Within r2SCAN ΔSCF on r2SCAN+rVV10 geometries, a surface Hf atom (bonded to 6 O, and to Cl of the adsorbate; 1.6 Å below the adsorbate-free surface's top heavy atom; one of 3 alike) beside intact adsorbed ZrCl4 on hydroxylated monoclinic HfO$_{2}$($\bar{1}$11) surface (2.3 terminal OH/nm², 2.3 bridging OH/nm²) (coverage 0.76 per nm²) (remark: its lab check passed, but had no case like this; at best metastable, as a reacted form is lower; a bond of the surface opens; less sure for a transition metal in a compound) is found to have a Hf 4f7/2 BE shift from the substrate signal of 0.19 eV, a Hf 4f7/2 initial-state shift vs. the substrate line of 0.18 eV and a core-hole screening contribution to the Hf 4f7/2 BE shift relative to the substrate signal of 0.01 eV.

Within r2SCAN ΔSCF on r2SCAN+rVV10 geometries, a Hf atom (bonded to 4 Br, and to 2 O of the surface) of intact adsorbed HfBr4 on α-cristobalite SiO$_{2}$(101) surface with 4.9 single silanol groups per nm² (coverage 0.61 per nm²) (remark: not checked against measurements; less sure for a transition metal in a compound) is found to have a Hf 4f7/2 chemical shift referenced to the hafnium atom bonded to 4 Br in the free HfBr$_{4}$ molecule of -0.76 eV, an initial-state contribution to the hafnium 4f7/2 chemical shift from hafnium with 4 bonded bromine neighbours in HfBr$_{4}$ vapour of -0.13 eV and a core-hole screening part of the Hf 4f7/2 CLS relative to Hf coordinated to 4 Br in an isolated HfBr$_{4}$ molecule of -0.63 eV.